Calculated properties

We ran r2SCAN on the YSnF7(100) surface (P21/c) (F termination above F) and found that its ESS − EV (filled surface states) is 0.58 eV and its mean tensile surface stress (τ11 + τ22)/2 is 1.1 N/m.

When the 6H-perovskite Ba3CaSb2O9(001) surface (a half layer of BaO termination above O and Sb) is calculated with r2SCAN, the ESS − EV (filled surface states) is 0.81 eV, the depth of empty surface states below the conduction band minimum is 0.54 eV and the mean tensile surface stress (τ11 + τ22)/2 is 0.0 N/m.

We ran r2SCAN on the SrMg2O3(010) surface (Immm) (SrMg2O3 termination above SrMg2O3) and found that its ESS − EV (filled surface states) is 0.46 eV, its depth of empty surface states below the conduction band minimum is 0.42 eV and its mean tensile surface stress (τ11 + τ22)/2 is 2.4 N/m.

We ran r2SCAN on the (10-10) surface of Mg8ZnN6 (P63/mcm) (ending in Mg3N2 over Mg2ZnN2) and found that its ESS − EV (filled surface states) is 0.28 eV, its depth of empty surface states below the conduction band minimum is 0.23 eV and its mean tensile surface stress (τ11 + τ22)/2 is 1.2 N/m.

When the TlCuHfSe3(011) surface (Cmcm) (Cu termination above Se) is calculated with r2SCAN, the ESS − EV (filled surface states) is 0.13 eV and the mean tensile surface stress (τ11 + τ22)/2 is 0.2 N/m.

When the antifluorite rubidium selenide(110) surface (a half layer of Rb2Se termination above Rb2Se) is calculated with r2SCAN+rVV10, the ESS − EV (filled surface states) is 0.46 eV and the mean tensile surface stress (τ11 + τ22)/2 is 0.2 N/m.

When the cubic potassium antimonide(110) surface (K3Sb termination above K3Sb) is calculated with r2SCAN+rVV10, the ESS − EV (filled surface states) is 0.27 eV, the depth of empty surface states below the conduction band minimum is 0.38 eV and the mean tensile surface stress (τ11 + τ22)/2 is 0.2 N/m.

When the Ba2Pd(PO4)2(20-1) surface (C2/m) (Ba termination above O) is calculated with r2SCAN, the ESS − EV (filled surface states) is 0.18 eV and the mean tensile surface stress (τ11 + τ22)/2 is -0.2 N/m.

We ran r2SCAN on the BaSbF5(010) surface (Pbcm) (2 F termination above Sb) and found that its ESS − EV (filled surface states) is 0.21 eV and its mean tensile surface stress (τ11 + τ22)/2 is 0.1 N/m.

We ran r2SCAN on the (110) surface of AgZnPS4 (Pna21) (ending in S over AgS) and found that its ESS − EV (filled surface states) is 0.54 eV, its depth of empty surface states below the conduction band minimum is 0.17 eV and its mean tensile surface stress (τ11 + τ22)/2 is -0.1 N/m.

We ran r2SCAN on the melilite-type Na2LiBe2F7(101) surface (F (out of 3 F) termination above Na, 2 F (out of 3 F) and Be) and found that its ESS − EV (filled surface states) is 0.66 eV and its mean tensile surface stress (τ11 + τ22)/2 is 0.3 N/m.

We ran r2SCAN+rVV10 on the (10-2) facet of potassium hydrogen oxalate (KHC2O4) (P21/c) (O termination above C) and found that its ESS − EV (filled surface states) is 0.56 eV and its mean tensile surface stress (τ11 + τ22)/2 is -0.1 N/m.

When the Sr2CaMoO6(010) surface (P21/c) (O termination above O and Sr) is calculated with r2SCAN, the ESS − EV (filled surface states) is 1.15 eV and the mean tensile surface stress (τ11 + τ22)/2 is 0.5 N/m.

When the C9H7BrCuN3O2(110) surface (P-1) (CuH termination above H) is calculated with r2SCAN+rVV10, the ESS − EV (filled surface states) is 0.21 eV and the mean tensile surface stress (τ11 + τ22)/2 is -0.1 N/m.

We ran r2SCAN on the Y3NbO7(210) surface (P-1) (2 O termination above O, O, 2 O and O) and found that its ESS − EV (filled surface states) is 0.43 eV and its mean tensile surface stress (τ11 + τ22)/2 is 3.4 N/m.

We ran r2SCAN+U on the Sr4NiO6(10-11) surface (R-3c) (a half layer of Ni termination above O) and found that its ESS − EV (filled surface states) is 0.25 eV, its depth of empty surface states below the conduction band minimum is 1.39 eV and its mean tensile surface stress (τ11 + τ22)/2 is 0.0 N/m.